Simulation summary

Compound, System, Method, Remark, Quadrupole coupling C_Q of ⁶⁷Zn [MHz]
InGaZnO4 with an amorphous structure, "Zn atom (bonded to 4 O; 2.07 Å from the defect) at an O vacancy (charge +2; the missing O was bonded to 1 Ga and 3 Zn; nearest metals Zn at 2.1 Å, Zn at 2.1 Å, Ga at 2.1 Å, Zn at 2.3 Å and Ga at 3.1 Å)", LAK on r²SCAN geometries, "such values missed their lab check; a learned potential made the glass; the sign means little, as η is near 1", -22.8